Simulation summary

Cs6O2ClBr (Cmmm) / hybrid DFT (HSE06) / calculated smallest direct gap 1.710 eV